Calculated properties

Q: What does r²SCAN and r²SCAN+rVV10 give for YAg3Te3 in R-3?
A: The highest polar longitudinal frequency is 173 cm-1.

Task: estimate the r2SCAN result for MnP-type CoP.
Answer: percent change of axes for 1 percent of volume (a) 0.31, percent change of axes for 1 percent of volume (b) 0.33 and percent change of axes for 1 percent of volume (c) 0.36

Task: estimate the r2SCAN result for Sr₂Ca₂P₂O in I4/mmm (T = 300 K).
Answer: lattice thermal conductivity (a) 4.4 W/(m K), lattice thermal conductivity (b) 4.4 W/(m K) and lattice thermal conductivity (c) 3.6 W/(m K)

Q: What does HSE06 give for BiNiRhO₆ in P4₂nm?
A: The electronic permittivity is 10.6, the refractive index is 3.26, the birefringence is 0.252, the reflectance below the gap is 0.282 and the electronic polarisability is 18.8 Å³ per formula unit.

Task: estimate the r²SCAN with spin–orbit coupling result for mobile electrons in Bi₃CuS₅ in C2/m (remark: The undoped crystal's own electrons and holes change the coefficient by 10 μV/K or more up to 10¹⁹ per cm³ at 300 K, up to 10²⁰ at 600 K and up to 10²⁰ at 900 K, and the second set's often at heavier doping and lower temperature too. Those values hang on the gap, and on giving electrons and holes the same relaxation time. r2SCAN usually makes a gap too narrow. HSE06 gives these bands a gap of 0.38 eV).
Answer: Seebeck coefficient at 600 K (doping 1e+18 per cm³) -13 μV/K, Seebeck coefficient at 600 K (doping 1e+19 per cm³) -38 μV/K, Seebeck coefficient at 600 K (doping 1e+20 per cm³) -118 μV/K and Seebeck coefficient at 600 K (doping 1e+21 per cm³) -44 μV/K

Task: estimate the HSE06 with spin–orbit coupling result for AgHg₂AlS₄ in I4̄2m.
Answer: undoped conductivity over relaxation time (900 K) 0.00086 ×10¹⁸ per Ω m s

Q: What does HSE06 with spin–orbit coupling give for Cs₂Pd₃Se₄ in Fmmm?
A: The undoped carriers of each sign (900 K) is 5.6e+15 per cm³.

Task: estimate the r²SCAN with spin–orbit coupling result for Sb₂OSe₂ in C2/m (remark: The undoped crystal's own electrons and holes change the coefficient by 10 μV/K or more up to 10¹⁹ per cm³ at 900 K, and the second set's often at heavier doping and lower temperature too. Those values, of which some even have their sign reversed, hang on the gap, and on giving electrons and holes the same relaxation time. r2SCAN usually makes a gap too narrow. HSE06 gives these bands a gap of 1.35 eV).
Answer: undoped carriers of each sign (600 K) 1.1e+16 per cm³ and undoped carriers of each sign (900 K) 6.1e+17 per cm³

Q: What does r²SCAN+rVV10 and r²SCAN give for Sr2ScAlSe5 in Cmc21?
A: The largest shear thickness coupling k2 is 0.6 %, the largest clamped film e31f is 0.29 C/m² and the largest harvesting figure is 0.68 GPa.

Q: What does r2SCAN give for Nd2Mn3Sb4S12 in P-1 (remark: without LO-TO splitting)?
A: The highest zone-center phonon frequency is 338 cm-1.

Task: estimate the r²SCAN+rVV10 result for PtSe₄ in P2₁/c (T = 600 K).
Answer: frequency below which heat is carried (50%) 35 cm-1 and frequency below which heat is carried (90%) 105 cm-1

Task: estimate the HSE06 with spin–orbit coupling result for mobile electrons in Zr₂Ni₂AlSb in I4̄2d.
Answer: highest power factor over relaxation time (300 K) 13 ×10¹⁰ W/(m K² s), highest power factor over relaxation time (600 K) 34 ×10¹⁰ W/(m K² s) and highest power factor over relaxation time (900 K) 56 ×10¹⁰ W/(m K² s)